## RbFeIO6 (space group P312)
r2SCAN meta-GGA results
ab-plane effective electron mass: 16 m0

## Ba6Sn2N (space group No. 14)
r2SCAN meta-GGA results
electron effective mass along a direction 6° from the reciprocal axis c*: 0.18 m0
electron effective mass me* along the b direction: 0.47 m0
me* at 6° from a: 0.63 m0

## CsRbBiF6 (space group No. 163)
r2SCAN meta-GGA results
ab-plane effective electron mass: 31 m0
conduction-band effective mass along c: 24 m0

## Cs6Cl5 (space group No. 12)
r²SCAN+rVV10 results
me* along a: 1.1 m0
conduction-band effective mass normal to the (001) plane: 2.1 m0
electron effective mass me* along the b direction: 2.6 m0

## K2NiI2Br2 (space group No. 69)
r²SCAN+U+rVV10 results
me* along a: 33 m0

## CuFe2F8·2H2O (space group No. 15)
r²SCAN+U results
me* along a: 7.5 m0
electron effective mass me* along the b direction: 32 m0

## FrCuMnF6 (space group No. 2)
r²SCAN+U results
electron effective mass along [110]: 4.6 m0
conduction-band effective mass at 8° from [1−10]: 9.1 m0
electron effective mass along a direction 8° from the reciprocal axis c*: 35 m0

## Tl2NiI2Cl2 (space group No. 69)
r²SCAN+U+rVV10 results
me* along a: 19 m0

## CsPoF6 (space group No. 166)
r2SCAN meta-GGA results
ab-plane effective electron mass: 5.0 m0

## Cs2KRhOF5 (space group No. 107)
r2SCAN meta-GGA results
ab-plane effective electron mass: 6.3 m0

## Cu2MnBr8 (space group No. 2)
r²SCAN+U+rVV10 results
conduction-band effective mass at 19° from [1−11]: 2.6 m0
electron effective mass along a direction 16° from the reciprocal axis c*: 3.8 m0
conduction-band effective mass at 21° from [110]: 29 m0

## PdPt2F9 (space group No. 5)
r2SCAN meta-GGA results
conduction-band effective mass at 6° from [101]: 0.75 m0
conduction-band effective mass at 4° from [10−1]: 4.5 m0
electron effective mass me* along the b direction: 6.6 m0